DFT results

Crystal & Space group & Method & Volume [Å³ per atom] \\
\hline
K2PdC2 & P-3m1 & GGA-PBE & 24.4 \\
orthorhombic tungsten molybdenum silicide WMo$_{2}$Si$_{6}$ & C222 & PET-OMat-S (machine-learned potential) & 13.6 \\